When In7As4Sb3 (R3m) is calculated with GAM, the volume per atom is 34.2 Å3/atom.
When Ni2AgMo (I4/mmm) is calculated with HSE06, the volume per atom is 13.1 Å3/atom.
When SrZnAl2O5 (C2) is calculated with r²SCAN+D4, the volume per atom is 12.0 Å3/atom.
We ran mBEEF on Au2TiHf (P4mm) (at 5 GPa) and found that its volume per atom is 17.1 Å3/atom.
We ran PBEsol on In2GaP2As (I-4m2) and found that its volume per atom is 24.4 Å3/atom.
When Cd2MgCaO4 (Cmmm) is calculated with MACE-MPA-0 (machine-learned potential), the volume per atom is 12.7 Å3/atom.
When TaBaO3 (Pm-3m) is calculated with r²SCAN+rVV10, the volume per atom is 13.6 Å3/atom.
When Ga3AlSb4 (P-43m) is calculated with WC, the volume per atom is 28.7 Å3/atom.
When InHgAt4 (I-4) is calculated with r²SCAN+SOC, the volume per atom is 48.3 Å3/atom.
We ran optPBE-vdW on Rh3As2 (P-4m2) and found that its volume per atom is 16.0 Å3/atom.
We ran r2SCAN on Al5As2P3 (R3m) (+1.5% biaxial strain in the (0001) plane) and found that its volume per atom is 21.9 Å3/atom.
We ran PBEsol on Nb2TiB6 (R-3m) and found that its volume per atom is 8.9 Å3/atom.